{"formula": "rhombohedral LaAlO3", "sg": "R-3c", "case": "Sc on Al's site", "xc": "r2SCAN with HSE06 band edges", "only thermodynamically stable charge state [e]": 0.00}
{"formula": "Co interstitial in a-Zn2SiO4", "case": "-1 charge state, Fermi level at the middle of the gap, averaged over supercells using the most stable site in each", "xc": "r2SCAN+rVV10 on r2SCAN geometries", "remark": "not checked against measurements; a learned potential made the glass", "solution energy referenced to bulk Co [eV]": 2.86, "solution energy (atomic Co reference) [eV]": -2.04}
{"formula": "Cl2 adsorbed on bare Pt(111)", "case": "coverage 0.94 per nm², reacted: split into 2 × Cl (on Pt), 1 Cl-Cl bond opened", "xc": "r2SCAN+rVV10", "shortest adsorbate–surface Cl–Pt distance [Å]": 2.46}
{"formula": "parallel bilayer of CdI2-type ZnBr2 on SnSe2 in AbC BcA stacking", "case": "stacking notation starts at the bottom, capitals mark anions, common in-plane lattice imposed on the layers", "xc": "LDA", "remark": "not checked against measurements", "stacking energy relative to AbC AbC [meV per unit cell]": 11.29, "distance from the top atomic plane of the lower layer to the bottom atomic plane of the upper layer [Å]": 3.120, "electrostatic potential jump from the vacuum below to the vacuum above [mV]": 118.0, "interlayer shear phonon frequency with the layers treated as rigid [1/cm]": 12.6, "rigid-layer breathing mode frequency [1/cm]": 26.9}
{"formula": "GaAs(110) with all Ga on-top sites singly occupied by OH and all As on-top sites by H", "case": "band of the O-H stretch of hydrogen-bonded OH bonded to Ga (one mode per cell) at the reacting site after the step O-H* + MoO2Cl2 → O-MoO2Cl* + HCl, in-plane cell area of 1.4 nm²", "xc": "r2SCAN+rVV10", "remark": "the product may have lower forms", "bond length averaged over the stretching bonds [Å]": 0.970, "Cartesian spring constant between the bonded atoms along the internuclear axis [eV/Å²]": 45.8, "H-bond length d(H···O) [Å]": 1.93}
{"formula": "α-quartz GeO2", "sg": "No. 152", "case": "yttrium substitutional on germanium (Y_Ge), charge +1, spin 1, about C1 symmetry, nucleus: Ge with 4 O at 1.73 to 1.78 Å, 1.78 Å from the atom with the most spin", "xc": "HSE06", "remark": "a lower, rearranged state exists; the ground state is unsure", "⁷³Ge quadrupolar coupling constant [MHz]": -9.60, "η_EFG": 0.85, "spin-up minus spin-down electron count in the atom's Voronoi cell [electrons]": -0.005, "s contribution to the site's PAW-sphere spin magnetisation [electrons]": -0.008, "atomic p spin population ρp (PAW sphere) [electrons]": -0.012, "atomic d spin population ρd (PAW sphere) [electrons]": 0.007}
{"formula": "aqueous-phase [Al(C6H15NO3)(H2O)5]3+", "case": "octahedral, singlet, ligand bound by 1 alcohol O, protonated at alcohol O ×2 and amine N; ligand, in any protonation state: triethanolamine", "xc": "ωB97M-V/SMD//B3LYP-D4 with no outer waters", "HOMO energy [eV]": -10.177, "ε_LUMO (orbital may be diffuse) [eV]": 0.354, "ΔE_solv (continuum model) [kJ/mol]": -1606.8, "dipole moment about the center of mass [D]": 7.39}
{"formula": "gas-phase conversion of HfI4 to Hf(PH2)I3 via protonolysis by PH3 with release of HI", "xc": "PW6B95-D3(BJ)//ωB97X-D3(BJ)", "remark": "the same calculation in ωB97M-V missed its lab check on activation energies; the saddle lies below the separated products", "enthalpy of activation at 298 K (singlet pathway, from separated reactants) [kJ/mol]": 129.3}
{"formula": "wurtzite-structure ZnS with 50% of its cation sites occupied by Cd", "case": "no applied stress, one SQS realization with cell contents Zn24Cd24S48", "xc": "PBEsol", "remark": "not checked against measurements", "longitudinal sound velocity v33^D [km/s]": 5.06}
{"formula": "A-La2O3", "case": "nitrogen-vacancy pair (N_O–V_O), charge 0, spin 1/2, on the O site with 6 La at a mean 2.73 Å and the O site with 4 La at a mean 2.39 Å, about Cs symmetry, nucleus: La with 6 O at 2.30 to 2.74 Å, 5.66 Å from the atom with the most spin", "xc": "PBEsol on HSE06 geometries", "spin-up minus spin-down electron count in the atom's Voronoi cell [electrons]": 0.112}
{"formula": "clean rutile TiO2(110) slab", "case": "ordered monolayer of the carboxylic acid C11H5F17O2 (R-COOH → RCOO* + H*, R = 1H,1H,2H,2H-perfluorodecyl, H* on a surface anion), 2.61 molecules/nm², 1 per cell", "xc": "rev-vdW-DF2", "remark": "sensitive to the slab's thickness", "count of tail torsion angles in the gauche state [per cell]": 0, "average number of bonds to the surface [per molecule]": 2, "mean O_ads–Ti_surf bond length [Å]": 2.08}
{"formula": "P-doped Σ9 (114)[1-10] symmetric tilt grain boundary in fcc Rh", "case": "substitutional at Rh site, 0.82 solute atoms/nm²", "xc": "r2SCAN + Landauer transport", "remark": "this method missed its lab check on pure metals' clean boundaries; may not be converged", "segregation-induced change in GB specific resistance [fΩ m²]": 0.044, "specific resistance [fΩ m²]": 0.454, "mean electron reflection probability [%]": 51.9, "Landauer conductance per unit area [×10¹⁵ S/m²]": 1.142}
{"formula": "(10-10)-oriented AlN whose outermost Al atoms each carry one NH2 and whose outermost N atoms each carry one H", "case": "Al atom (bonded to 3 C, and to N of the surface) of intact adsorbed AlMe3, at a coverage of 1.08/nm²", "xc": "r2SCAN on r2SCAN+rVV10 geometries", "atoms-in-molecules (AIM) charge on Al in the ground state [e]": 2.31, "Bader charge of Al with the core hole (hole charge included) [e]": 2.38, "Bader electron gain ΔN of the adsorbate in response to core ionization (overestimates the transferred charge)": 0.20}
{"formula": "monoclinic Ga2O3", "case": "gold substitutional on gallium (Au_Ga), octahedral Ga site, neutral charge state", "xc": "HSE06", "5th shortest Au–O interatomic distance [Å]": 2.45, "spring constant along the line from gold to the 5th closest oxygen atom [eV/Å²]": 2.6, "6th shortest Au–O interatomic distance [Å]": 2.50, "spring constant along the line from gold to the 6th closest oxygen atom [eV/Å²]": 2.6}
{"formula": "hexagonal NbSi2", "sg": "No. 180", "case": "vacancy-mediated yttrium diffusion, occupying the Nb lattice site, associated with a missing Nb atom", "xc": "PBEsol on r2SCAN geometries", "remark": "not checked against measurements", "solute–vacancy binding enthalpy at 0 K (positive when the pair is bound) [eV]": 0.23}
{"formula": "an O vacancy near the interface of HfO2 on Ge(001)", "case": "0.2 Å into the amorphous HfO2 from interface 2, the lower (001) face of Ge against HfO2, at a site bonded to 2 Ge + 1 Hf, Fermi level at the VBM of Ge, against O2 molecules", "xc": "r²SCAN", "remark": "one site in one model; includes a wider rearrangement of the stack; a lower structure may be missing; not checked against measurements", "formation energy (q = +2) [eV]": 3.79}
{"formula": "Be", "sg": "P63/mmc", "case": "in shear on (0001) along [2-1-10], other stresses relaxed", "xc": "r²SCAN", "shortest Be–Be bond length at peak stress among bonds present in the unstrained crystal [Å]": 2.13, "length of the longest original Be–Be bond at the stress maximum [Å]": 2.43}
{"formula": "a-In-Zn-O (cation ratio In:Zn = 1:2)", "case": "O atom (bonded to 5 Zn at 1.93 to 2.16 Å), defect-free, melt-quenched sample 4", "xc": "r2SCAN with semicore states", "remark": "such values missed their lab check; a learned potential made the glass", "C_Q (e²qQ/h) of ¹⁷O [MHz]": 2.93}
{"formula": "gas-phase dissociation CoCp(NCMe)⁺ (rearranged) → CoCp⁺ + MeCN", "case": "NCMe: acetonitrile", "xc": "ωB97M-V//ωB97X-D3(BJ)", "remark": "not checked against measurements", "D(0 K) [eV]": 2.38}
{"formula": "Al(iPr-amd)(C2H5)2 adsorbed on Al-terminated Ni2Al3(10-11)", "case": "iPr-amd: N,N'-diisopropylacetamidinate", "xc": "detailed balance with unit sticking on rev-vdW-DF2", "remark": "this method missed its lab check on binding energies; some starts fell apart, so it may be short-lived", "base-10 logarithm of the desorption rate constant in s⁻¹ at 200 °C": 4.2, "base-10 logarithm of the desorption rate constant in s⁻¹ at 300 °C": 7.4, "base-10 logarithm of the desorption rate constant in s⁻¹ at 400 °C": 9.7}
{"formula": "an extra In atom in amorphous W39Si23N38", "case": "relaxed from the largest voids, mean over sites", "xc": "PBEsol on r2SCAN geometries", "remark": "the same calculation in r2SCAN missed its lab check; a learned potential made the glass; other atoms move most in some hops; single hops understate the barrier to diffusion", "smallest single-jump activation barrier [eV]": 2.55, "transition-state solution energy for the easiest hop, relative to bulk indium [eV]": 3.05}
{"formula": "clean Ni(111)", "case": "ordered monolayer of the carboxylic acid C13H23F3O2 (R-COOH → RCOO* + ½ H2, R = 12,12,12-trifluorododecyl), 3.21 molecules/nm², 1 per cell", "xc": "rev-vdW-DF2", "remark": "not checked against measurements", "monolayer formation energy per molecule from the uncoated substrate and the vapor (negative values favorable) [eV]": -1.77, "reaction energy per unit area relative to the uncoated surface and gas-phase molecules (negative = favorable) [eV/nm²]": -5.7, "work function of the bare surface [eV]": 5.38}
{"formula": "bilayer of BiTeBr (Te-Bi-Br from the bottom) with its upper layer shifted 5/12 of the cell's long diagonal from AbC CaB stacking", "case": "sites lettered from the bottom, anions upper-case, AbC AbC at 1/3", "xc": "r2SCAN+rVV10", "remark": "not checked against measurements", "stacking energy relative to AbC AbC [meV per unit cell]": 12.04, "distance from the top atomic plane of the lower layer to the bottom atomic plane of the upper layer [Å]": 3.235, "electrostatic potential jump from the vacuum below to the vacuum above [mV]": -1590.7}
{"formula": "4H-SiC", "sg": "No. 186", "case": "chlorine-gallium pair (Cl_C–Ga_Si), 4H polytype, charge +1, spin 1/2, on the hexagonal site of C and the hexagonal site of Si, about Cs symmetry, nucleus: Ga with 3 C at 1.93 Å and 1 Cl at 2.36 Å, part of the defect, 3.9 Å from the atom with the most spin", "xc": "PBEsol on HSE06 geometries", "remark": "rough, as it's sensitive to the k-mesh; the isotropic part lacks core polarization", "A_iso(⁶⁹Ga) [MHz]": 8.91, "anisotropic part (A∥ − a_iso)/2 of the ⁶⁹Ga hyperfine interaction [MHz]": 0.14}
{"formula": "clean monoclinic HfO2(-111) surface", "case": "one impact of a neutral 25 eV Ar atom, impact at θi = 30°, aimed 0.55 Å off Hf lying 1.2 Å below the top and 1.68 Å off O lying 0.6 Å below the top, slab held at 0 K, depths counted downward from the highest host atom, negative above it", "xc": "r2SCAN molecular dynamics", "remark": "one trajectory, not a mean", "instantaneous slab kinetic energy (t = 37 fs) [eV]": 9.59, "instantaneous slab kinetic energy (t = 45.6 fs) [eV]": 9.44, "instantaneous slab kinetic energy (t = 54.2 fs) [eV]": 7.64, "instantaneous slab kinetic energy (t = 62.7 fs) [eV]": 6.39, "instantaneous slab kinetic energy (t = 71.1 fs) [eV]": 5.79, "instantaneous slab kinetic energy (t = 79.6 fs) [eV]": 5.49}
{"formula": "a-In-Ga-O (cation ratio In:Ga = 1:5)", "case": "O atom (bonded to 3 Ga; 3.60 Å from the defect) at interstitial H (charge +1; as a hydroxyl; nearest metals Ga at 2.4 Å, Ga at 2.5 Å, Ga at 2.7 Å, Ga at 2.7 Å and In at 3.5 Å)", "xc": "HSE06 on r2SCAN geometries", "remark": "such values missed their lab check; a learned potential made the glass; includes a lasting rearrangement of the glass", "C_Q (e²qQ/h) of ¹⁷O [MHz]": 7.21}
{"formula": "AlCl3(ads) → AlCl2(ads) + Cl(ads) on Al-terminated RuAl(100), CO-precovered at 11.2 nm⁻²", "case": "in-plane cell area 1.07 nm²", "xc": "rev-vdW-DF2", "remark": "this method missed its lab check on clean surfaces' barriers; it may split as it lands; the saddle has no imaginary mode on a rigid slab; the layer rearranges into a higher form than its reference, and a lower one may exist", "reaction barrier measured from the adsorbed reactant [eV]": 1.54}
{"formula": "(CH3)2NNH2* decomposition to CH3N(CH2)NH2* + H* over Ir(111) in the presence of coadsorbed ethylcyclopentadienyl (EtCp) at 1.9 nm⁻²", "case": "in-plane cell area 1.61 nm²", "xc": "rev-vdW-DF2", "remark": "this method missed its lab check on clean surfaces' barriers; the clean surface's cell may differ in width", "ΔEa,app (covered − clean), with gas-phase reference states [eV]": 0.59}
{"formula": "aqueous cleavage of the Si-N bond of Si(OSi(OH)3)(OH)2-NHSiH3 (a cluster model of nitride with silica on it) by water (helped by NH3)", "case": "associative pathway, 3 additional explicit waters, etchant concentration 1 mol/L", "xc": "ωB97M-V/C-PCM//B3LYP-D4", "remark": "this method missed its lab check; in ωB97M-V/SMD it lies below a neighboring minimum, so is no barrier from that side", "Gibbs energy ΔG of the Si–N bond-breaking transition state TS3 at 25 °C referenced to infinitely separated reactants [kJ/mol]": 19.4}
{"formula": "amorphous multicomponent oxide with In, Ga and Zn cations in a mole ratio of 3:2:1", "case": "H atom (neighbours Ga at 1.57 Å (which has 3 O), Zn at 1.88 Å (4 O); nearest O at 2.42 and 2.62 Å) at an O vacancy with one H 3.5 Å away (charge -1; as H on metal; the missing O was bonded to 1 Ga and 3 Zn; the metals nearest to the vacant site are Zn at 1.5 Å, Ga at 1.7 Å, Zn at 2.0 Å, In at 3.3 Å and Ga at 3.5 Å)", "xc": "LAK on r2SCAN geometries", "remark": "such values missed their lab check, which had only other elements; a learned potential made the glass; metals trap two of the electrons, and in HSE06 such forms are almost never as stable as charge +1", "NQCC C_Q for ²H [MHz]": 0.088, "quadrupolar asymmetry": 0.15}
{"formula": "clean (110) surface of InP", "case": "Ru atom (bonded to 4 O) of intact adsorbed RuO4, at a coverage of 0.68/nm²", "xc": "r2SCAN ΔSCF on r2SCAN+rVV10 geometries", "remark": "not checked against measurements; partly dissociated, with a bond stretched by over 18%; at best metastable, as a reacted form is lower; less sure for a transition metal in a compound", "Ru 3d5/2 XPS shift due to initial-state effects, relative to Ru with 4 bonded O neighbors in RuO4 vapor [eV]": -5.27}
{"formula": "the aqueous cleavage of the Si-N bond of Si(CH2SiH3)(OH)2-NHSiH3 (a cluster model of SiCN) by OH⁻ with N(CH3)4⁺", "case": "3 further explicit waters, etchant at 1 mol/L, its parts already together, associative path", "xc": "ωB97M-V/C-PCM//B3LYP-D4", "remark": "this method missed its lab check", "product-complex free energy at 25 °C, referenced to the free reactants [kJ/mol]": -44.6}